First-principles data

compound, system, functional, remark, result
0.25 ML O(hcp)/Ru(0001)-(2×2), "surface Ru atom (bonded to 9 Ru, and to C of the adsorbate; 1.1 Å below the adsorbate-free surface's top heavy atom) beside intact adsorbed CpH, surface coverage 0.99 nm⁻²", RPBE ΔSCF on r2SCAN+rVV10 geometries, "its lab check passed, but had no case like this; a bond of the surface opens", "Ru 3d5/2 BE (vs. EF, one-point calibration to experiment) 279.64 eV; XPS chemical shift of Ru 3d5/2 from the substrate component -0.35 eV"
clean (110) surface of RuAl, "surface Ru atom (bonded to 6 Al and 4 Ru, and to Ru of the adsorbate; 0.1 Å above the adsorbate-free surface's top heavy atom; Ru-Al 2.56 to 2.66 Å, Ru-Ru 2.97 to 3.07 Å, Ru-adsorbate Ru 2.35 Å) beside intact adsorbed (benzene)(1,3-cyclohexadiene)ruthenium, surface coverage 1.00 nm⁻²", RPBE ΔSCF on r2SCAN+rVV10 geometries, "its lab check passed, but had no case like this; partly dissociated, with a bond stretched by over 18%; its calibration, in a metal, may not carry over; at best metastable, as a reacted form is lower", "Ru 3d5/2 BE (vs. EF, one-point calibration to experiment) 279.09 eV"